Crystal; Space group; Method; Remark; ΔH_mix relative to AuAg4In (C2/m) and AuAg4Sn (C2/m) [meV per atom]
Au2Ag8InSn; P-1; vdW-DF2; doubtful: it includes the strain energy of another functional's geometry; 1.681